DD-RSH-CAM run on monoclinic HfO2 (#14), Er dopant on a Hf site finished: distance between Er and its nearest neighbor O in the +1 charge state = 2.16 angstrom, magnitude of the Er displacement from its lattice site for defect charge +1 = 0.19 angstrom, distance between Er and its nearest neighbor O in the -1 charge state = 2.17 angstrom, magnitude of the Er displacement from its lattice site for defect charge -1 = 0.04 angstrom
HSE06 run on zirconium oxide (ZrO2) (#29), Er dopant on a Zr site finished: distance between Er and its nearest neighbor O in the +1 charge state = 2.11 angstrom, magnitude of the Er displacement from its lattice site for defect charge +1 = 0.26 angstrom, distance between Er and its nearest neighbor O in the -1 charge state = 2.17 angstrom, magnitude of the Er displacement from its lattice site for defect charge -1 = 0.04 angstrom